DFT results

[DD-r2SCANH] w-boron nitride, under uniaxial strain of -4.5% in the [11-20] direction: calculated energy gap = 6.92 eV; vs experiment: unstrained BN (hexagonal, P63/mmc): band gap 5.9 eV (direct)
[N12] ordered InP₀.₅Sb₀.₅ (R3m, No. 160): VRH shear modulus G = 25.40 GPa, modulus of elasticity (Hill average) = 65.35 GPa, elastic modulus C11 = 87.58 GPa, elastic modulus C12 = 34.73 GPa, elastic modulus C13 = 28.37 GPa, elastic modulus C33 = 100.7 GPa
[HSE06] Na₄Be₄AsP₃ (Imm2, No. 44): mean atomic volume = 17.5 Å^3/atom
[r²SCAN] CaLaAgSeTe₂ (Cmcm, No. 63), in the SrLaAgSeTe₂ lattice: lowest zone-center optical phonon frequency (negative if imaginary) = 37.37 1/cm